Computed values

At the HSE06 (relaxed in HSE06) level, O interstitial in amorphous InGaZnO4 (cooling rate 270 K/ps) (site whose relaxed q = 0 state is a peroxy group, bonds in Å: first O to Ga 1.95 and Zn 2.02, second O to Zn 1.95 and In 2.15) (remark: a learned potential made the glass; not checked against measurements, and a related check on crystals missed; the RPA puts such levels lower in energy; one site in one model) shows a charge-state transition level (0/-2) under the CBM of 1.02 eV.
At the ωB97M-V//ωB97X-D3(BJ) level, the gas-phase dissociative electron attachment e⁻ + ZnMe(Me-amd) → ZnMe⁻ + Me-amd (Me-amd: N,N'-dimethylacetamidinato) (remark: not checked against measurements) shows a thermodynamic threshold (T = 0 K) of 2.85 eV.
According to harmonic transition-state theory on RPBE//rev-vdW-DF2, the reaction Ru(tmm)* → Ru(CH2C(CH)CH2)* + H* on Al-terminated RuAl(100) precovered with 1.9 tmm per nm² (1.07 nm² cell, tmm: trimethylenemethane) (remark: the barrier may be too low, as DFT didn't follow the whole path; may be too fast, as any rise to the separated fragments isn't counted) has a log₁₀ of the forward rate constant k_f (s⁻¹) at 200 °C of -5.6, a log₁₀ of the forward rate constant k_f (s⁻¹) at 300 °C of -2.4 and a log₁₀ of the forward rate constant k_f (s⁻¹) at 400 °C of -0.1.
According to HSE06, substitutional Cl on the Se site in freestanding 1T-PtSe2 monolayer (remark: a hybrid suits the metal reservoir poorly; a lower bound, as the guest's own compounds aren't counted; not checked against measurements) has an E_form of the neutral defect, Pt-rich, Cl reference: Cl2 gas of -0.18 eV and an E_form of the neutral defect, Se-rich, Cl reference: Cl2 gas of 0.60 eV.
At the ωB97M-V//r2SCAN+rVV10 with a CCSD(T) cluster correction level, the etch step (*O)2SiF2 + HCOOH(g) → (*O)SiF2(OCHO) + *OH (HCOOH breaking the Si-O back bond) on α-quartz SiO2(0001) with 9.7 geminal silanols per nm² (1.44 nm² cell) (remark: not checked against measurements) shows an adsorption energy before reaction (negative if bound) of -0.70 eV and an energy of reaction, separated reactants to product of 0.65 eV.
At the harmonic transition-state theory on r2SCAN+rVV10//rev-vdW-DF2 level, the dissociation of adsorbed SiHOCH3 into adsorbed CH3O and SiH on the Si-terminated NbSi2(10-12) surface (remark: the same calculation in rev-vdW-DF2 missed its lab check on barriers; the surface itself rearranges) shows a log₁₀ of the forward rate constant k_f (s⁻¹) at 200 °C of 9.7, a log₁₀ of the forward rate constant k_f (s⁻¹) at 300 °C of 10.2 and a log₁₀ of the forward rate constant k_f (s⁻¹) at 400 °C of 10.5.
At the scalar-relativistic r2SCAN level, an isolated pair of neutral Mo and Lu atoms (lowest electronic state found, spin-unrestricted) shows a twice the total spin projection (2S_z) at 0.35 Å of 5, a twice the total spin projection (2S_z) at 0.4 Å of 1, a twice the total spin projection (2S_z) at 0.45 Å of 1, a twice the total spin projection (2S_z) at 0.5 Å of 1, a twice the total spin projection (2S_z) at 0.6 Å of 1 and a twice the total spin projection (2S_z) at 0.7 Å of 1.
According to PBE0-D3(BJ)//ωB97X-D3(BJ), the gas-phase reaction C6H5NH2 + Si(NH2)(OSiH3)3 → NH3 + Si(OSiH3)3(NHC6H5) (second reactant: a molecular model of an amino group on oxide; surface modeled: silicon oxynitride) (remark: not checked against measurements) has a 298 K activation enthalpy for the singlet channel measured from the separated-reactant asymptote of 96.7 kJ mol⁻¹.
At the r2SCAN-D4//ωB97X-D3(BJ) level, the dissociative attachment process e + IrH(CO)4 → H + Ir(CO)4⁻ in the gas phase (remark: not checked against measurements) shows a thermodynamic threshold (T = 0 K) of -0.02 eV.
At the one-shot HSE06 on r2SCAN+rVV10 orbitals and geometries level, a freestanding (001)-oriented film of θ-phase Al2O3 (C2/m, 6 cation layers thick) (indexed with a = 11.8 Å, b = 2.9 Å, c = 5.6 Å, (2×1) slab, each surface with 3 adsorbed H2O per 34 Å²) (remark: not checked against measurements; some molecules are loosely bound and turn easily; sensitive to the arrangement of H) shows an ionisation energy minus that of the adsorbate-free film (taken from the bulk valence band edge, mean of both sides) of -1.01 eV.
At the a collision-limit estimate on ωB97M-V//PBE0-D3(BJ) level, the gas-phase reaction Sr(dmae)2 → Sr(dmae) + dmae (dmae: 2-dimethylaminoethoxo) (remark: not checked against measurements) shows a log10 of an upper bound on the high-pressure rate constant in s⁻¹ at 200 °C of -27.7, a log10 of an upper bound on the high-pressure rate constant in s⁻¹ at 300 °C of -19.2 and a log10 of an upper bound on the high-pressure rate constant in s⁻¹ at 400 °C of -13.3.
According to a collision-limit estimate on ωB97M(2)//PBE0-D3(BJ), the gas-phase reaction InH2(NH2) → InH2 + NH2 (remark: not checked against measurements) has a log10 of an upper bound on the high-pressure rate constant in s⁻¹ at 200 °C of -18.9, a log10 of an upper bound on the high-pressure rate constant in s⁻¹ at 300 °C of -12.6 and a log10 of an upper bound on the high-pressure rate constant in s⁻¹ at 400 °C of -8.1.